| Crystal | Case | Method | Remark | ΔE_B(Zn 1s, initial state) with respect to the pristine-film Zn average [eV] | Zn 1s BE shift (initial state only, same atom, defective minus pristine) [eV] |
|---|---|---|---|---|---|
| In-Ga-Zn oxide (amorphous, 1:3:6 metal atomic ratio) | Zn atom (bonded to 4 O; 3.55 Å from the defect) at an O vacancy (charge 0; the missing O was bonded to 2 Ga and 2 Zn; nearest metals Ga at 1.5 Å, Zn at 1.6 Å, Zn at 2.3 Å, Ga at 2.7 Å and Ga at 3.5 Å) | DFT (r2SCAN) | not checked against measurements; a learned potential made the glass; with the core hole its sign may differ | 0.33 | -0.02 |
| a-GaZnO (Ga:Zn = 1:2) | Zn atom (bonded to 4 O; 2.64 Å from the defect) at interstitial H (charge -1; as a hydroxyl; nearest metals Ga at 2.4 Å, Ga at 2.6 Å, Zn at 2.6 Å, Zn at 2.8 Å and Zn at 3.0 Å) | DFT (r2SCAN) | not checked against measurements; a learned potential made the glass; metals trap two of the electrons, and in HSE06 such forms are almost never as stable as charge +1; without the cell's charged background, about 0.2 eV higher per unit of positive charge; with the core hole its sign may differ | -0.10 | -0.08 |
| In-Ga-Zn oxide (amorphous, 3:2:1 metal atomic ratio) | Zn atom (bonded to 4 O; 2.96 Å from the defect) at interstitial H (charge -1; as H on metal; nearest metals In at 1.8 Å, Ga at 2.4 Å, Ga at 2.9 Å, In at 2.9 Å and Zn at 3.0 Å) | DFT (r2SCAN) | not checked against measurements; a learned potential made the glass; usually not the lowest form at this charge; without the cell's charged background, about 0.2 eV higher per unit of positive charge; with the core hole its sign may differ | 0.19 | 0.07 |
| a-GaZnO (Ga:Zn = 2:1) | Zn atom (bonded to 4 O; 2.72 Å from the defect) at interstitial H (charge +1; as a hydroxyl; nearest metals Zn at 2.4 Å, Zn at 2.5 Å, Ga at 2.6 Å, Zn at 2.7 Å and Ga at 3.0 Å) | DFT (r2SCAN) | not checked against measurements; a learned potential made the glass; includes a lasting rearrangement of the glass; without the cell's charged background, about 0.2 eV higher per unit of positive charge; with the core hole its sign may differ | -0.18 | 0.09 |
| a-InZnO (In:Zn = 1:2) | Zn atom (bonded to 4 O; 3.62 Å from the defect) at an O vacancy holding one H (charge -1; as H on metal; the missing O was bonded to 2 In and 2 Zn; nearest metals Zn at 1.9 Å, In at 1.9 Å, Zn at 2.4 Å, In at 2.6 Å and Zn at 3.0 Å) | DFT (r2SCAN) | not checked against measurements; a learned potential made the glass; it may ionize in a larger cell; metals trap two of the electrons, and in HSE06 such forms are almost never as stable as charge +1; without the cell's charged background, about 0.2 eV higher per unit of positive charge; with the core hole its sign may differ | -0.03 | -0.02 |
| In-Ga-Zn oxide (amorphous, 2:1:3 metal atomic ratio) | Zn atom (neighbours O at 1.88, 1.92, 2.10 and 2.11 Å; nearest metal Zn at 2.76 Å; 2.46 Å from the defect) at interstitial H (charge +1; as a hydroxyl; nearest metals Zn at 2.4 Å, Zn at 2.5 Å, Zn at 2.6 Å, Ga at 2.9 Å and Zn at 3.2 Å) | DFT (r2SCAN) | not checked against measurements; a learned potential made the glass; includes a lasting rearrangement of the glass; without the cell's charged background, about 0.2 eV higher per unit of positive charge; with the core hole its sign may differ | 0.09 | 0.40 |
| In-Ga-Zn oxide (amorphous, 2:1:2 metal atomic ratio) | Zn atom (bonded to 4 O; 3.76 Å from the defect) at an O vacancy holding one H (charge +1; as H on metal; the missing O was bonded to 1 In and 3 Zn; nearest metals Zn at 1.9 Å, Zn at 2.3 Å, Zn at 2.5 Å, In at 2.8 Å and Zn at 3.8 Å) | DFT (r2SCAN) | not checked against measurements; a learned potential made the glass; without the cell's charged background, about 0.2 eV higher per unit of positive charge; with the core hole its sign may differ | -0.34 | -0.23 |